hybrid DFT (HSE06) predicts that rhombohedral Ga2Al5As2Sb5 [R3m] (+1.2% uniaxial strain along [0001]) has a computed minimum vertical band gap of 0.960 eV, a strain energy Es of 1.340 meV/atom and a σ (uniaxial, tension positive) of 1.310 GPa.
MVS predicts that Al2BN2P [Imm2] has a computed minimum vertical band gap of 1.846 eV.